DFT results

## CoPtNi$_2$(100) slab in I$\bar{4}$m2, film thickness 7.2 Å
HSE06 results
remark: doubtful: the run may have ended in a false, metastable or unconverged electronic or spin state
net magnetic moment μ: 1.16 μB/atom

## CdHg$_6$SeS$_6$ in Imm2
LDA results
remark: doubtful: it includes the strain energy of another functional's geometry
ΔH$_f$: -0.30 eV per atom

## In$_4$NAs$_3$ in Amm2, neutral V$_\text{In}$ (next to 2 N), calculated in a cell of 32 atoms
r²SCAN results
density of states within about 0.4 eV of the Fermi energy: 0.354 states/eV per atom

## YHfIr2 in P4/mmm, (110) surface, 6.8 Å film
PET-OMAD-S (machine-learned potential) results
γ$_{surf}$: 1.63 J/m²

## ScRhPtZn in F$\bar{4}$3m
PET-MAD-S 1.6 (machine-learned potential) results
ΔH$_f$: -0.95 eV per atom

## YRh$_2$Sn in I4/mmm
MACE-MPA-0 (machine-learned potential) results
remark: doubtful: it relaxed to a cell whose proportions differ from the given one's by over 8%; without LO-TO splitting
highest phonon wavenumber at q = 0 (without LO–TO splitting): 180 cm⁻¹

## TaMo8 in I4/mmm
r2SCAN+SOC results
remark: doubtful: it includes the strain energy of another functional's geometry
ΔH$_f$: -0.06 eV per atom

## TiCo$_6$P$_4$ in P$\bar{6}$m2, Cl$_\text{P}$ (6-fold site), on 1 of 12 sublattice sites
r²SCAN results
density of states within about 0.4 eV of the Fermi energy: 0.811 states/eV per atom

## SrScPt$_2$Zn(100) slab in I$\bar{4}$m2, film thickness 8.3 Å
PBEsol results
work function: 3.43 eV

## TiNbCSn in P$\bar{6}$m2, neutral V$_\text{Sn}$ (next to 6 Nb and 6 Sn), relative to the pure elements, supercell of 32 atoms
PET-OMat-S (machine-learned potential) results
formation enthalpy: 1.67 eV

## In$_5$Al$_2$As$_7$ in I$\bar{4}$m2, Ti$_\text{In}$ (site 3 of 3), on 1 of 10 sublattice sites
LDA results
remark: doubtful: it includes the strain energy of another functional's geometry
energy of substitution: 0.50 eV

## Ca$_2$Pd$_6$Ga(001) slab in C2/m, film thickness 11.7 Å
MS-PBEl results
density of states within about 0.2 eV of the Fermi energy: 0.374 states/eV per atom